First-principles data

Al₂In [C2/m, no. 12] by HSE06 hybrid DFT (remark: doubtful: it relaxed to a cell whose proportions differ from the given one's by over 8%) => mean atomic volume 19.9 Å³/atom
AgTi₂B₂ [Cmmm, no. 65] by HSE06 hybrid DFT (remark: without LO-TO splitting) => highest optical phonon frequency at Γ 895 cm-1